Simulation summary

With r2SCAN, we obtain for the (10-10) surface of Pd2As [P-62m] (17.3 Å film) a calculated band gap E_g of 0.00 eV. Measurements on bulk Pd2As (Fe2P type (C22), P-62m) find a band gap of 0 eV (a metal, no gap). With GW (G0W0@PBE), we obtain for AlGaN2 [Cm] a calculated band gap E_g of 4.17 eV. Calculations on the ScAu3(0001) surface [P6_3/mmc] (9.6 Å thin film) with PBE yield a calculated band gap E_g of 0.00 eV. Calculations on Al5P3N2 [R3m] with PBEsol yield a calculated band gap E_g of 0.00 eV. Calculations on Ga4TeSeS2 [Cm] with r2SCAN+D3(BJ) yield a calculated band gap E_g of 1.41 eV. With PBEsol, we obtain for YAl3N4 [P3m1] a calculated band gap E_g of 2.25 eV. With revPBE, we obtain for the PtPdSe4(010) surface [P2_1/c] (5.8 Å thin film) a calculated band gap E_g of 0.00 eV. With HSE06@PBE, we obtain for the rutile tin dioxide(110) surface [P4_2/mnm] (13.5 Å thin film) a calculated band gap E_g of 2.30 eV. When bulk SnO2 (rutile, P42/mnm) is measured, the band gap is 3.7 eV.